Calculated properties

According to RPBE, HfNiRuSi2 (I-4m2) has an electronic density of states near the Fermi level (within about 0.2 eV) of 0.452 states/eV per atom.
At the LDA level, WCrS4 (P-6m2) (on the lattice of WCrSe4) (remark: doubtful) shows an electronic density of states near the Fermi level (within about 0.2 eV) of 0.144 states/eV per atom.
According to r2SCAN, CoNbRhRu (Pmmm) (+4.5% biaxial strain in the (001) plane) has an electronic density of states near the Fermi level (within about 0.2 eV) of 0.946 states/eV per atom and an average Fermi velocity of 3.731 10⁵ m/s.
At the revPBE level, Br3Li2 (R-3c) shows an electronic density of states near the Fermi level (within about 0.2 eV) of 1.048 states/eV per atom.
At the PBEsol level, Co4NV4 (Imm2) (-2% uniaxial strain along [010]) shows an electronic density of states near the Fermi level (within about 0.2 eV) of 1.198 states/eV per atom, a spin polarisation of the electronic states near the Fermi level of -9.45 %, a maximum site-projected spin moment of 0.361 μB, a ΔE vs. the undeformed cell of 1.462 meV per atom and a uniaxial stress (+ tensile, − compressive) of -2.164 GPa.
At the PW91 level, Al3CuNi2 (P4mm) shows an electronic density of states near the Fermi level (within about 0.2 eV) of 0.357 states/eV per atom.
According to r²SCAN+rVV10, ReSTe (R3m) has an electronic density of states near the Fermi level (within about 0.2 eV) of 0.716 states/eV per atom and an average Fermi velocity of 3.359 10⁵ m/s.
According to LDA, PbScY (I4/mmm) (-0.75% biaxial strain in the (001) plane) has an electronic density of states near the Fermi level (within about 0.2 eV) of 1.405 states/eV per atom.
According to PBE, hafnium(III) nitride (P63/mmc) (at 5 GPa, started as NiAs type) has an electronic density of states near the Fermi level (within about 0.2 eV) of 0.364 states/eV per atom.
According to PW91+SOC, Ge2Si4Ta3 (C2) (+2% uniaxial strain along [100]) has an electronic density of states near the Fermi level (within about 0.2 eV) of 0.367 states/eV per atom.
According to PBEsol, BiFe2O6Ru (R3) has an electronic density of states near the Fermi level (within about 0.2 eV) of 0.537 states/eV per atom, a spin polarisation of the electronic states near the Fermi level of -80.95 % and a maximum site-projected spin moment of 3.552 μB.
At the PBE level, ordered W0.5Mo0.5N (Pmm2) (-1% uniaxial strain along [001]) shows an electronic density of states near the Fermi level (within about 0.2 eV) of 0.529 states/eV per atom, an average Fermi velocity of 5.392 10⁵ m/s, a ΔE vs. the undeformed cell of 1.710 meV per atom and a uniaxial stress (+ tensile, − compressive) of -5.258 GPa.
According to MS2, orthorhombic tungsten monoboride (at 20 GPa) has an electronic density of states near the Fermi level (within about 0.2 eV) of 0.370 states/eV per atom and an average Fermi velocity of 7.129 10⁵ m/s.
At the r2SCAN level, ζ′-Au5Sn shows an electronic density of states near the Fermi level (within about 0.2 eV) of 0.265 states/eV per atom.
According to PBEsol, orthorhombic nickel monosilicide (Pnma) (+2.4% uniaxial strain along [001], other dimensions held) has an electronic density of states near the Fermi level (within about 0.2 eV) of 0.312 states/eV per atom.
According to PBEsol, Cu6NiPt (P4/mmm) (+1.5% biaxial strain in the (001) plane) has an electronic density of states near the Fermi level (within about 0.2 eV) of 0.480 states/eV per atom, a ΔE vs. the undeformed cell of 0.605 meV per atom and an average in-plane stress (tensile positive) of 1.220 GPa.